DFT results

formula, case, functional, remark, "adsorption energy, with more negative values meaning stronger binding [eV]", formation energy w.r.t. CH4(g) + NH3(g) + H2(g) [eV]
HMe-amd adsorbed on Al-terminated θ-CuAl2(001), "HMe-amd: N,N'-dimethylacetamidine", r2SCAN+rVV10//rev-vdW-DF2, the same calculation in rev-vdW-DF2 missed its lab check, -2.33, 2.82